Calculated properties

CCSD(T)//ωB97X-D3(BJ) predicts that the gas-phase dissociative electron attachment e⁻ + YCl2(OSiMe3) → YCl2⁻ + OSiMe3 (remark: not checked against measurements) has a thermochemical threshold at 0 K of 4.32 eV.

transition-state theory on RPBE with r2SCAN+rVV10's prefactor predicts that a single Ni adatom at a square-microfacet (A-type) step on the Au(111) surface (remark: the same calculation in r2SCAN+rVV10 missed its lab check on barriers; only a scale, as the barrier is under 3 kT) has a k_terrace per path for hopping (T = 400 °C) of 1.1e+11 s⁻¹.